[mBEEF] HfPd₈ [I4/mmm, tetragonal]: density of electronic states g(E) within roughly 0.2 eV on either side of the Fermi level = 0.899 states/eV per atom
[HSE06] Pt₄Ag₃ [R3, rhombohedral]: density of electronic states g(E) within roughly 0.2 eV on either side of the Fermi level = 0.405 states/eV per atom
[optB88-vdW] Zr₄FeCu₃ [P4/mmm, tetragonal] (remark: doubtful: it includes the strain energy of another functional's geometry): formation energy from the elements = -0.1 eV/atom
[TPSS] V2CrSi6 [C222]: density of electronic states g(E) within roughly 0.2 eV on either side of the Fermi level = 0.573 states/eV per atom
[PBEsol] Ruddlesden-Popper Ba₂ZrO₄, +4.5% shear strain between [001] and [100] (remark: doubtful): hole effective mass (harmonic mean over directions) = 1.555 m_e
[PBEsol] RuPd3Co2Si3 [Amm2]: bulk modulus B_0 = 211 GPa
[PBEsol] Pb₇Se₃Te₄ [R3̄m, rhombohedral]: calculated direct gap E_g,dir = 0.454 eV
[PBEsol] Co₄Ga₃Sn [P4/mmm, tetragonal], -1.5% uniaxial strain along [100]: density of electronic states g(E) within roughly 0.2 eV on either side of the Fermi level = 0.614 states/eV per atom, strain-induced change in total energy = 1.747 meV per atom, longitudinal stress in uniaxial tension (+) or compression (−) = -2.970 GPa
[r2SCAN] K₂AgYb₃S₆ [C2/m, monoclinic] (remark: 4f levels left out): calculated direct gap E_g,dir = 2.739 eV
[rev-vdW-DF2] Li3CuI4 [Amm2]: hole effective mass (harmonic mean over directions) = 1.086 m_e
[r²SCAN+D3(BJ)] TeO₂F₂ [P4/mmm, tetragonal]: optical reflectivity at a wavelength of 589 nm = 5.436 %, index of refraction at 589 nm = 1.608, optical extinction coefficient at a wavelength of 589 nm = 0.000, index of refraction at 193 nm = 1.575, optical extinction coefficient at a wavelength of 193 nm = 0.134
[r2SCAN] PbSiP₂ [I4̄2d, tetragonal]: volume per atom = 23 A^3/atom